Computed values

When LiFeHfZrO6 in R3 is calculated with r²SCAN, the maximum atom-resolved spin moment is 4.062 μ_B.
We ran PBEsol+SOC on IrCr5 in #123 (pressure: 2 GPa) (remark: doubtful) and found that its maximum atom-resolved spin moment is 0.346 μ_B.
We ran N12 on ZnMnIn2F6 in #225 (uniaxially strained by -3% along [110], zero transverse strain) and found that its maximum atom-resolved spin moment is 4.507 μ_B.
When HfCrNaTe4 in #8 is calculated with PBEsol, the maximum atom-resolved spin moment is 2.983 μ_B.
We ran LDA on C4H16Cl4FeN2 in #14 (pressure: 1.5 GPa) and found that its maximum atom-resolved spin moment is 3.264 μ_B.
When NiBiF5 in C2/c (spins up-down-up-down) is calculated with r²SCAN, the maximum atom-resolved spin moment is 1.748 μ_B and the total energy relative to the ferromagnetically initialised calculation is -18.81 meV per Ni atom.
We ran r²SCAN+D3(BJ) on C8H5NiS5 in #4 (pressure: 3 GPa) and found that its maximum atom-resolved spin moment is 0.451 μ_B.
When CuZnGa2In2O8 in #6 (uniaxially strained by +2% along [010], zero transverse strain) is calculated with r²SCAN, the maximum atom-resolved spin moment is 0.678 μ_B, the strain energy per atom is 3.080 meV atom⁻¹ and the uniaxial normal stress (compression negative) is 4.558 GPa.